Calculated properties

Task: estimate the r2SCAN+rVV10 result for the etch step (*O)3SiF + HCl(g) → (*O)2SiClF + *OH (HCl breaking the Si-O back bond) on a-SiO2 with 4.1 OH/nm² (one Si at the site coordinated before the step to F at 1.58 Å and O at 1.60, 1.61 and 1.63 Å, 1.45 nm² simulation cell) (remark: not checked against measurements; one patch of a glass that a learned potential made; one site of one small amorphous model; the reference surface relaxed to a lower form; the surface is metastable, as it has a lower form).
Answer: E_ads of the reactant prior to reaction (more negative = stronger binding) -0.35 eV and E(product) − E(separated reactants) -0.70 eV